isolated slab with 8 metal-atom layers built from bulk P42/nmc HfO₂ in the (112) orientation, indexing cell: 3.6 × 3.6 × 5.2 Å, surface substitution: O → 2 F, count on each face: 1 per 36 Å² cell
functional: one-shot HSE06 on r2SCAN+rVV10 orbitals and geometries
remark: not checked against measurements; it may have no barrier to the lower form; only metastable; the k-mesh can miss a band edge
E_ea relative to the bulk conduction-band edge (mean of both sides): 3.48 eV